Calculated properties

| crystal | symmetry | case | method | remark | result |
|---|---|---|---|---|---|
| triclinic Ag23 F8 S8 Tl1 | #1 | - | DFT (r2SCAN) | - | average volume per atom 18 Å^3/atom |
| tetragonal mercury gallium telluride (HgGa2Te4) | #121 | (105) face | r2SCAN+rVV10 | may be polar | specific surface energy 0.5 J/m² |
| monoclinic Ag1 F4 O1 V1 | #14 | - | DFT (r2SCAN) | - | magnetic moment per atom 0.0 μB/atom |
| cubic Ni4 Sn1 Zr1 | #216 | (111) face, nonmagnetic calculation | DFT-PBEsol | - | specific surface energy 1.8 J/m² |